Relaxed structures from a DFT study of interstitial B at the 90° Shockley partial in Ge (Fd-3m)

They can include metastable forms and reference structures, such as a clean host or a free molecule. Learned potentials proposed many of the starting structures, and made any amorphous part.

The defect in the dipole's cell (BGe576), relaxed in r2SCAN:
577
Lattice="19.6782 -19.7375 0.0104 21.9969 19.7375 -0.0297 0 0 16.0607" pbc="T T T"
Ge 20.509 -16.858 0.021
Ge 22.791 -16.022 0.018
Ge 15.728 -13.588 0.017
Ge 22.694 -13.563 0.013
Ge 18.047 -12.75 0.018
Ge 24.973 -12.699 0.009
Ge 11.009 -10.315 0.019
Ge 18.017 -10.279 0.013
Ge 24.94 -10.259 0.005
Ge 20.339 -9.455 0.01
Ge 20.371 -6.989 0.01
Ge 8.616 -6.152 0.012
Ge 15.729 -6.163 0.005
Ge 22.695 -6.163 0.005
Ge 29.55 -6.24 0.006
Ge 29.599 -3.824 0.002
Ge 8.531 -3.674 0.002
Ge 15.832 -3.692 0.006
Ge 22.807 -3.7 0.008
Ge 36.282 -3.708 0.031
Ge 3.836 -2.88 0.026
Ge 18.203 -2.878 0.004
Ge 25.136 -2.868 -0.002
Ge 31.841 -2.9 0.031
Ge 18.521 -0.424 0.012
Ge 38.282 -0.425 -0.004
Ge 1.146 0.414 0.042
Ge 20.857 0.418 -0.006
Ge 35.511 2.758 0.038
Ge 7.679 2.92 -0.001
Ge 21.156 2.873 0.005
Ge 14.36 3.023 0.019
Ge 30.655 3.477 0.019
Ge 23.506 3.696 0.004
Ge 37.81 3.676 0.006
Ge 16.66 3.774 0.005
Ge 30.675 6.01 0.011
Ge 16.721 6.213 0.007
Ge 23.615 6.159 0.002
Ge 33.005 6.912 -0.008
Ge 19.026 7.018 0.001
Ge 25.96 6.96 0.005
Ge 25.988 9.433 0.001
Ge 12.16 9.476 -0.013
Ge 19.045 9.469 0.005
Ge 28.322 10.246 0.01
Ge 14.451 10.303 0.026
Ge 21.353 10.286 -0.003
Ge 21.316 12.744 -0.004
Ge 28.295 12.728 -0.002
Ge 16.699 13.58 0.014
Ge 23.624 13.563 -0.007
Ge 23.527 16.024 -0.007
Ge 18.888 16.851 -0.005
Ge 3.508 -0.414 0.089
Ge 7.955 0.449 0.076
Ge 14.413 12.749 0.056
Ge 35.918 0.28 0.173
Ge 13.922 0.646 0.278
Ge 11.604 0.652 1.31
Ge 33.06 -0.353 1.584
Ge 11.046 3.006 1.845
Ge 12.198 -6.09 1.946
Ge 12.234 -3.583 1.879
B 35.071 -0.555 1.934
Ge 8.727 7.084 1.94
Ge 17.054 -16.864 2.027
Ge 19.345 -16.019 2.029
Ge 19.236 -13.56 2.022
Ge 26.133 -13.518 2.001
Ge 14.511 -12.802 2.025
Ge 21.538 -12.733 2.018
Ge 14.504 -10.305 2.014
Ge 21.502 -10.274 2.014
Ge 28.389 -10.227 1.983
Ge 9.842 -9.45 2.027
Ge 16.84 -9.467 2.022
Ge 30.708 -9.458 2.005
Ge 23.805 -9.438 2.014
Ge 16.873 -6.986 2.025
Ge 23.832 -6.984 2.013
Ge 30.699 -7.03 2.009
Ge 9.846 -6.938 2.015
Ge 19.216 -6.171 2.019
Ge 26.143 -6.166 2.003
Ge 5.039 -3.693 2.038
Ge 19.323 -3.702 2.024
Ge 26.243 -3.709 2.003
Ge 21.67 -2.875 2.011
Ge 28.573 -2.943 2.022
Ge 7.361 -2.83 2.047
Ge 14.676 -2.818 1.99
Ge 35.199 -2.701 2.014
Ge 28.966 -0.492 1.961
Ge 21.953 -0.417 2.004
Ge 17.486 0.427 2.039
Ge 24.321 0.399 1.955
Ge 39.388 0.411 1.997
Ge 4.273 2.889 2.019
Ge 17.718 2.886 2.015
Ge 24.662 2.852 2.001
Ge 34.203 3.537 2.022
Ge 27.066 3.621 1.996
Ge 20.04 3.71 2.011
Ge 6.518 3.774 1.984
Ge 13.275 3.904 1.999
Ge 27.137 6.106 2
Ge 34.169 6.052 2.003
Ge 20.146 6.17 2.008
Ge 13.301 6.311 2.011
Ge 29.506 6.884 2.024
Ge 22.469 6.994 2.005
Ge 15.608 7.053 2.012
Ge 29.516 9.399 2.009
Ge 15.606 9.485 2.018
Ge 22.502 9.457 2.006
Ge 17.9 10.301 2.008
Ge 24.826 10.275 2.003
Ge 17.858 12.749 2.007
Ge 24.799 12.744 2.003
Ge 20.153 13.565 2.002
Ge 27.121 13.574 2.004
Ge 20.049 16.016 1.997
Ge 22.335 16.846 1.996
Ge 22.032 19.31 2.006
Ge 32.958 -6.112 2.074
Ge 32.93 -3.63 2.121
Ge 15.175 -0.385 2.085
Ge 4.68 0.435 2.095
Ge 31.77 2.712 2.125
Ge 7.093 -0.357 2.202
Ge 31.173 0.321 2.868
Ge 11.743 -0.357 3.611
Ge 35.83 0.279 3.726
Ge 11.132 -2.768 3.913
Ge 27.707 0.338 3.915
Ge 9.893 3.859 3.866
Ge 9.878 6.285 3.924
Ge 20.518 -16.853 4.036
Ge 22.797 -16.012 4.036
Ge 15.731 -13.597 4.026
Ge 22.693 -13.56 4.026
Ge 18.049 -12.757 4.028
Ge 24.981 -12.728 4.019
Ge 11.009 -10.311 4.033
Ge 18.02 -10.288 4.025
Ge 24.939 -10.283 4.016
Ge 20.34 -9.463 4.022
Ge 27.233 -9.462 3.999
Ge 13.336 -9.436 4.012
Ge 20.372 -6.998 4.021
Ge 27.229 -7.035 4.011
Ge 13.35 -6.93 3.989
Ge 29.541 -6.3 4.018
Ge 22.691 -6.167 4.018
Ge 8.686 -6.064 4.033
Ge 15.71 -6.134 4.029
Ge 29.549 -3.897 4.039
Ge 15.784 -3.651 4.037
Ge 22.797 -3.708 4.014
Ge 36.304 -3.697 3.995
Ge 8.674 -3.541 4.027
Ge 3.807 -2.889 4.034
Ge 18.176 -2.864 4.031
Ge 25.121 -2.889 4.007
Ge 3.484 -0.424 4.043
Ge 25.368 -0.432 3.982
Ge 38.229 -0.425 3.972
Ge 1.157 0.421 4.021
Ge 20.849 0.419 4.036
Ge 28.182 2.78 4.041
Ge 35.514 2.76 3.975
Ge 14.296 2.912 3.982
Ge 21.161 2.875 4.015
Ge 7.628 3.019 4.018
Ge 16.606 3.719 4.017
Ge 23.512 3.698 4.002
Ge 37.816 3.669 3.995
Ge 16.699 6.176 4.015
Ge 23.624 6.166 4.007
Ge 33.003 6.917 4.017
Ge 19.009 6.994 4.012
Ge 25.971 6.972 3.999
Ge 12.166 7.082 4.014
Ge 19.035 9.449 4.009
Ge 12.157 9.503 4.019
Ge 26.006 9.453 4.004
Ge 14.459 10.296 4.018
Ge 21.342 10.273 4.012
Ge 28.347 10.281 4.006
Ge 14.43 12.733 4.032
Ge 21.307 12.732 4.008
Ge 28.343 12.781 4.004
Ge 16.705 13.587 4.001
Ge 23.613 13.552 4.008
Ge 23.507 16.011 4.003
Ge 18.904 16.857 4.004
Ge 18.484 -0.408 4.09
Ge 14.036 0.448 4.066
Ge 30.63 3.548 4.146
Ge 30.653 6.062 4.076
Ge 31.753 -2.949 4.227
Ge 8.058 0.63 4.304
Ge 31.119 -0.68 5.081
Ge 10.366 0.641 5.347
Ge 28.784 -0.664 5.859
Ge 34.93 -0.445 5.898
Ge 10.928 2.985 5.874
Ge 17.028 -16.867 6.041
Ge 19.329 -16.031 6.043
Ge 19.226 -13.571 6.039
Ge 26.126 -13.509 6.041
Ge 14.558 -12.749 6.031
Ge 21.53 -12.746 6.036
Ge 14.528 -10.27 6.018
Ge 21.488 -10.289 6.033
Ge 28.386 -10.255 6.002
Ge 9.84 -9.452 6.04
Ge 16.859 -9.451 6.029
Ge 23.79 -9.464 6.024
Ge 30.687 -9.458 6.036
Ge 16.887 -6.98 6.026
Ge 23.802 -7.018 6.028
Ge 30.681 -7.038 6.044
Ge 9.845 -6.945 6.038
Ge 19.226 -6.168 6.027
Ge 26.105 -6.219 6.021
Ge 12.192 -6.096 6.013
Ge 26.144 -3.788 6.032
Ge 5.021 -3.715 6.03
Ge 19.335 -3.704 6.026
Ge 12.221 -3.592 5.989
Ge 28.438 -3.054 6.025
Ge 21.68 -2.873 6.022
Ge 35.179 -2.912 6.024
Ge 7.324 -2.827 6.023
Ge 21.968 -0.418 6.026
Ge 24.299 0.422 5.997
Ge 39.383 0.411 5.971
Ge 4.277 2.898 6.033
Ge 17.703 2.88 6.029
Ge 24.632 2.873 6.02
Ge 34.342 3.644 6.015
Ge 13.237 3.749 5.999
Ge 20.035 3.703 6.02
Ge 27.008 3.676 6.01
Ge 6.527 3.792 6.047
Ge 27.112 6.148 6.018
Ge 34.241 6.124 6.012
Ge 13.271 6.196 6.005
Ge 20.143 6.167 6.02
Ge 8.736 7.05 5.959
Ge 15.574 7.011 6.017
Ge 22.47 6.984 6.016
Ge 29.465 6.957 6.041
Ge 22.501 9.448 6.016
Ge 29.499 9.446 6.026
Ge 15.59 9.457 6.022
Ge 17.892 10.277 6.009
Ge 24.825 10.261 6.014
Ge 17.858 12.727 5.997
Ge 24.793 12.729 6.011
Ge 20.152 13.559 6.014
Ge 27.113 13.554 6.01
Ge 20.061 16.014 6.009
Ge 22.346 16.85 6.013
Ge 22.06 19.32 6.003
Ge 32.98 -6.259 6.074
Ge 32.963 -3.842 6.127
Ge 14.631 -2.816 6.071
Ge 6.812 -0.387 6.131
Ge 4.511 0.43 6.073
Ge 17.314 0.434 6.101
Ge 32.01 2.801 6.149
Ge 14.891 -0.346 6.207
Ge 32.688 0.413 6.506
Ge 10.231 -0.39 7.626
Ge 10.853 -2.805 7.921
Ge 27.808 0.358 7.883
Ge 36.035 0.359 7.928
Ge 9.893 3.842 7.915
Ge 22.795 -16.019 8.049
Ge 15.736 -13.573 8.047
Ge 22.699 -13.559 8.044
Ge 18.054 -12.743 8.048
Ge 24.978 -12.693 8.04
Ge 11.011 -10.311 8.048
Ge 18.019 -10.274 8.044
Ge 24.948 -10.249 8.036
Ge 13.345 -9.462 8.027
Ge 20.339 -9.454 8.041
Ge 27.25 -9.432 8.01
Ge 13.376 -6.972 8.004
Ge 20.366 -6.99 8.042
Ge 27.268 -6.991 8.026
Ge 15.729 -6.162 8.036
Ge 22.687 -6.166 8.036
Ge 29.579 -6.192 8.046
Ge 8.615 -6.15 8.044
Ge 36.329 -3.786 8.008
Ge 8.531 -3.672 8.034
Ge 15.832 -3.69 8.037
Ge 22.783 -3.703 8.041
Ge 18.202 -2.876 8.035
Ge 25.107 -2.881 8.032
Ge 18.52 -0.421 8.043
Ge 25.43 -0.428 7.973
Ge 38.349 -0.436 7.999
Ge 20.856 0.421 8.025
Ge 28.188 2.813 7.989
Ge 35.533 2.802 8.037
Ge 7.677 2.916 8.03
Ge 21.151 2.876 8.034
Ge 14.361 3.022 8.048
Ge 23.5 3.7 8.031
Ge 37.833 3.697 8.032
Ge 16.661 3.776 8.032
Ge 30.644 6.091 8.034
Ge 16.72 6.216 8.029
Ge 23.61 6.163 8.031
Ge 9.867 6.264 7.968
Ge 33.003 6.916 8.018
Ge 12.167 7.039 8.009
Ge 19.026 7.02 8.026
Ge 25.954 6.968 8.031
Ge 25.984 9.439 8.029
Ge 12.161 9.459 8.015
Ge 19.043 9.471 8.024
Ge 14.463 10.254 8.042
Ge 21.354 10.282 8.024
Ge 28.317 10.257 8.037
Ge 21.316 12.739 8.022
Ge 28.291 12.735 8.027
Ge 16.724 13.517 8.014
Ge 23.625 13.56 8.022
Ge 23.528 16.021 8.021
Ge 18.906 16.833 8.017
Ge 20.515 -16.856 8.051
Ge 29.615 -3.747 8.054
Ge 3.837 -2.884 8.056
Ge 3.514 -0.417 8.12
Ge 1.158 0.415 8.072
Ge 7.952 0.446 8.109
Ge 30.611 3.595 8.053
Ge 14.44 12.682 8.066
Ge 31.934 -2.979 8.16
Ge 13.925 0.644 8.308
Ge 32.542 -0.648 8.715
Ge 11.607 0.65 9.34
Ge 34.819 -0.626 9.82
Ge 12.235 -3.581 9.91
Ge 11.046 3.002 9.876
Ge 26.126 -13.528 10.033
Ge 21.539 -12.733 10.049
Ge 14.5 -10.307 10.044
Ge 21.501 -10.275 10.045
Ge 28.376 -10.249 10.014
Ge 30.691 -9.496 10.03
Ge 23.804 -9.44 10.044
Ge 30.683 -7.079 10.035
Ge 23.828 -6.987 10.042
Ge 9.847 -6.937 10.046
Ge 26.137 -6.169 10.032
Ge 12.198 -6.088 9.977
Ge 26.224 -3.716 10.034
Ge 35.231 -3.023 10.04
Ge 21.663 -2.873 10.048
Ge 14.678 -2.816 10.022
Ge 28.73 -0.453 9.957
Ge 21.949 -0.416 10.039
Ge 24.313 0.41 10.001
Ge 39.395 0.419 10.018
Ge 17.718 2.892 10.047
Ge 24.652 2.862 10.031
Ge 34.176 3.506 10.032
Ge 27.047 3.646 10.027
Ge 20.04 3.715 10.045
Ge 6.514 3.766 10.016
Ge 13.276 3.899 10.029
Ge 34.162 6.032 10.026
Ge 27.128 6.127 10.031
Ge 20.143 6.177 10.041
Ge 13.303 6.304 10.041
Ge 15.611 7.041 10.043
Ge 22.468 6.994 10.039
Ge 8.719 7.067 9.971
Ge 29.507 9.425 10.042
Ge 22.499 9.457 10.039
Ge 17.906 10.287 10.039
Ge 24.824 10.274 10.037
Ge 17.867 12.73 10.037
Ge 24.796 12.743 10.037
Ge 20.158 13.555 10.033
Ge 27.119 13.571 10.039
Ge 20.058 16.005 10.026
Ge 22.34 16.844 10.027
Ge 22.037 19.309 10.034
Ge 17.057 -16.857 10.056
Ge 19.35 -16.018 10.059
Ge 19.238 -13.559 10.052
Ge 14.504 -12.806 10.052
Ge 16.838 -9.469 10.053
Ge 9.843 -9.449 10.058
Ge 16.871 -6.987 10.056
Ge 32.978 -6.299 10.107
Ge 19.213 -6.171 10.051
Ge 32.971 -3.886 10.147
Ge 5.037 -3.695 10.072
Ge 19.318 -3.701 10.057
Ge 28.536 -2.918 10.06
Ge 7.359 -2.832 10.08
Ge 15.179 -0.383 10.119
Ge 4.674 0.431 10.132
Ge 17.491 0.431 10.073
Ge 31.695 2.768 10.112
Ge 4.268 2.884 10.052
Ge 29.489 6.926 10.06
Ge 15.613 9.467 10.051
Ge 7.088 -0.359 10.236
Ge 31.016 0.372 10.245
Ge 11.744 -0.358 11.643
Ge 11.132 -2.768 11.944
Ge 35.839 0.343 11.932
Ge 9.892 3.854 11.896
Ge 24.937 -10.284 12.047
Ge 27.23 -9.464 12.028
Ge 13.335 -9.437 12.043
Ge 27.229 -7.036 12.039
Ge 13.35 -6.931 12.02
Ge 29.538 -6.304 12.034
Ge 22.692 -6.164 12.048
Ge 29.568 -3.899 12.045
Ge 22.799 -3.705 12.047
Ge 25.121 -2.88 12.04
Ge 25.368 -0.423 12.032
Ge 38.229 -0.437 11.976
Ge 27.698 0.363 12.006
Ge 35.5 2.81 12.021
Ge 14.296 2.913 12.016
Ge 7.627 3.015 12.049
Ge 23.516 3.697 12.044
Ge 37.817 3.678 12.021
Ge 23.624 6.165 12.043
Ge 9.876 6.277 11.954
Ge 33.006 6.905 12.048
Ge 25.972 6.972 12.04
Ge 12.164 7.071 12.044
Ge 12.156 9.488 12.048
Ge 26.005 9.453 12.04
Ge 21.341 10.273 12.048
Ge 21.303 12.731 12.047
Ge 28.342 12.78 12.042
Ge 23.61 13.552 12.043
Ge 23.503 16.011 12.039
Ge 18.913 16.845 12.034
Ge 20.513 -16.855 12.07
Ge 22.794 -16.014 12.068
Ge 15.731 -13.59 12.054
Ge 22.69 -13.562 12.058
Ge 18.05 -12.754 12.057
Ge 24.978 -12.73 12.05
Ge 11.01 -10.319 12.062
Ge 18.021 -10.286 12.055
Ge 20.341 -9.461 12.052
Ge 20.374 -6.997 12.052
Ge 8.685 -6.066 12.065
Ge 15.71 -6.134 12.061
Ge 36.34 -3.771 12.073
Ge 15.785 -3.65 12.07
Ge 8.673 -3.542 12.059
Ge 31.81 -3.021 12.129
Ge 3.803 -2.891 12.069
Ge 18.177 -2.861 12.066
Ge 3.471 -0.426 12.08
Ge 18.492 -0.405 12.126
Ge 1.139 0.418 12.062
Ge 14.037 0.449 12.098
Ge 20.862 0.42 12.079
Ge 28.167 2.804 12.065
Ge 21.164 2.877 12.05
Ge 30.602 3.589 12.146
Ge 16.607 3.722 12.053
Ge 30.644 6.082 12.094
Ge 16.698 6.179 12.055
Ge 19.007 6.999 12.051
Ge 19.031 9.456 12.053
Ge 14.468 10.251 12.066
Ge 28.346 10.28 12.05
Ge 14.448 12.671 12.093
Ge 16.722 13.529 12.057
Ge 8.057 0.627 12.336
Ge 31.266 -0.649 12.434
Ge 10.366 0.641 13.378
Ge 29.033 -0.632 13.802
Ge 10.928 2.985 13.905
Ge 14.529 -10.271 14.048
Ge 28.384 -10.257 14.03
Ge 26.122 -6.189 14.046
Ge 12.191 -6.098 14.044
Ge 12.22 -3.593 14.02
Ge 28.507 -3.007 14.037
Ge 32.696 0.393 13.993
Ge 39.33 0.406 14.016
Ge 13.236 3.75 14.032
Ge 13.27 6.198 14.04
Ge 8.735 7.048 13.988
Ge 24.825 10.26 14.05
Ge 24.793 12.729 14.046
Ge 27.112 13.554 14.046
Ge 22.025 19.32 14.043
Ge 17.014 -16.867 14.073
Ge 19.32 -16.034 14.075
Ge 19.223 -13.572 14.07
Ge 26.125 -13.511 14.072
Ge 14.558 -12.75 14.062
Ge 21.528 -12.745 14.067
Ge 21.492 -10.284 14.063
Ge 9.841 -9.459 14.071
Ge 16.859 -9.451 14.06
Ge 23.796 -9.454 14.054
Ge 30.687 -9.462 14.059
Ge 9.845 -6.95 14.068
Ge 16.89 -6.98 14.057
Ge 23.817 -7.002 14.056
Ge 30.676 -7.044 14.062
Ge 19.23 -6.167 14.058
Ge 32.97 -6.244 14.094
Ge 32.938 -3.824 14.124
Ge 5.02 -3.715 14.064
Ge 19.341 -3.703 14.058
Ge 26.194 -3.746 14.05
Ge 21.688 -2.872 14.057
Ge 35.169 -2.925 14.054
Ge 7.322 -2.827 14.055
Ge 14.63 -2.816 14.103
Ge 34.966 -0.463 14.07
Ge 21.992 -0.418 14.071
Ge 4.509 0.429 14.104
Ge 17.314 0.433 14.133
Ge 24.334 0.412 14.067
Ge 32.012 2.777 14.071
Ge 4.275 2.898 14.064
Ge 17.705 2.88 14.063
Ge 24.644 2.866 14.059
Ge 34.333 3.642 14.069
Ge 20.037 3.703 14.055
Ge 27.022 3.666 14.062
Ge 6.526 3.791 14.077
Ge 27.12 6.138 14.057
Ge 34.244 6.12 14.054
Ge 20.143 6.167 14.055
Ge 29.48 6.929 14.091
Ge 15.574 7.011 14.064
Ge 22.471 6.984 14.051
Ge 22.501 9.448 14.052
Ge 29.505 9.425 14.066
Ge 15.589 9.456 14.082
Ge 17.889 10.281 14.065
Ge 17.853 12.732 14.074
Ge 20.147 13.563 14.053
Ge 20.054 16.019 14.055
Ge 22.34 16.852 14.05
Ge 6.81 -0.387 14.163
Ge 14.89 -0.346 14.239
Ge 10.232 -0.391 15.656
Ge 31.425 -0.447 15.855
Ge 27.984 0.31 15.905
Ge 9.895 3.848 15.946
Ge 27.239 -9.445 16.038
Ge 13.376 -6.975 16.035
Ge 10.853 -2.806 15.951
Ge 25.531 -0.426 16.029
Ge 28.223 2.779 16.028
Ge 9.87 6.271 15.999
Ge 12.168 7.052 16.042
Ge 13.345 -9.466 16.058
Ge 27.246 -7.013 16.052
